{"compound": "Sr₂Eu(AsO₄)₂", "space_group": "R-3m, #166", "method": "DFT (r2SCAN)", "lightness in the CIE L*a*b* color space": 38, "a* coordinate in CIELAB color space": -2, "yellowness (b*)": 0.00, "CIELAB chroma": 2}
{"compound": "Sr2Pd3Zn6", "space_group": "P-62m", "method": "DFT (r2SCAN)", "lightness in the CIE L*a*b* color space": 86, "a* coordinate in CIELAB color space": -1, "yellowness (b*)": 2, "CIELAB chroma": 2}
{"compound": "Y₂CuAg", "space_group": "P4/mmm, #123", "method": "DFT (r2SCAN)", "lightness in the CIE L*a*b* color space": 69, "a* coordinate in CIELAB color space": 3, "yellowness (b*)": 7, "CIELAB chroma": 8}
{"compound": "Sc4Mg3Hf", "space_group": "P4/mmm", "method": "DFT (r2SCAN)", "lightness in the CIE L*a*b* color space": 78, "a* coordinate in CIELAB color space": 2, "yellowness (b*)": 3, "CIELAB chroma": 3}
{"compound": "Ca₃Pd₇Ge₄", "space_group": "C2/m, #12", "method": "DFT (r2SCAN)", "lightness in the CIE L*a*b* color space": 79, "a* coordinate in CIELAB color space": -1, "yellowness (b*)": 5, "CIELAB chroma": 5}
{"compound": "SrNiP", "space_group": "P6₃/mmc, #194", "method": "DFT (r2SCAN)", "lightness in the CIE L*a*b* color space": 77, "a* coordinate in CIELAB color space": -10, "yellowness (b*)": 19, "CIELAB chroma": 22}
{"compound": "Ti₂ZnN", "space_group": "R-3m, #166", "method": "DFT (r2SCAN)", "lightness in the CIE L*a*b* color space": 78, "a* coordinate in CIELAB color space": 1, "yellowness (b*)": 7, "CIELAB chroma": 7}
{"compound": "YRh₆P₄", "space_group": "P-6, #174", "method": "DFT (r2SCAN)", "lightness in the CIE L*a*b* color space": 76, "a* coordinate in CIELAB color space": -1, "yellowness (b*)": 0.00, "CIELAB chroma": 1}
{"compound": "Sr₄Au", "space_group": "Pm-3m, #221", "method": "DFT (r2SCAN)", "lightness in the CIE L*a*b* color space": 88, "a* coordinate in CIELAB color space": -3, "yellowness (b*)": 19, "CIELAB chroma": 20}
{"compound": "BaMnGa₂Ge", "space_group": "P4/mmm, #123", "method": "DFT (r2SCAN)", "lightness in the CIE L*a*b* color space": 76, "a* coordinate in CIELAB color space": 3, "yellowness (b*)": 0.00, "CIELAB chroma": 3}
{"compound": "CaIrZn2", "space_group": "Cmcm", "method": "DFT (r2SCAN)", "lightness in the CIE L*a*b* color space": 83, "a* coordinate in CIELAB color space": -1, "yellowness (b*)": 2, "CIELAB chroma": 2}
{"compound": "Sc₅RhGa₄", "space_group": "P4/mmm, #123", "method": "DFT (r2SCAN)", "lightness in the CIE L*a*b* color space": 80, "a* coordinate in CIELAB color space": 0.00, "yellowness (b*)": 4, "CIELAB chroma": 4}
{"compound": "WCrRuPt", "space_group": "Pmmm, #47", "method": "DFT (r2SCAN)", "lightness in the CIE L*a*b* color space": 83, "a* coordinate in CIELAB color space": 1, "yellowness (b*)": 2, "CIELAB chroma": 3}
{"compound": "HfIrGe", "space_group": "P-62m", "method": "DFT (r2SCAN)", "lightness in the CIE L*a*b* color space": 73, "a* coordinate in CIELAB color space": 2, "yellowness (b*)": -2, "CIELAB chroma": 3}
{"compound": "BaAg5In2", "space_group": "Immm", "method": "DFT (r2SCAN)", "lightness in the CIE L*a*b* color space": 90, "a* coordinate in CIELAB color space": -1, "yellowness (b*)": 8, "CIELAB chroma": 8}
{"compound": "RaTl₃", "space_group": "P6₃/mmc, #194", "method": "DFT (r2SCAN)", "lightness in the CIE L*a*b* color space": 84, "a* coordinate in CIELAB color space": -1, "yellowness (b*)": 2, "CIELAB chroma": 2}